Computed values

Task: estimate the RPBE result for Heusler Ni2MnSb (Fm-3m, cubic).
Answer: density of states within about 0.2 eV of the Fermi energy 0.606 states/eV per atom, mean magnitude of the group velocity on the Fermi surface 4.005 10⁵ m/s, spin polarization near EF -11.72 % and largest single-site spin moment (m_max) 3.899 Bohr magnetons